First-principles data

1. H-covered 4H-SiC(11-20), neutral N atom on Si's site, 1.07 nm² cell: rev-vdW-DF2//r2SCAN+rVV10 (remark: r2SCAN+rVV10 missed its lab check; the dopant has lost some of that site's bonds) segregation energy from the fifth atomic layer to the top atomic layer, with that site's H gone to the gas as ½ H2 (negative if favourable) -2.95 eV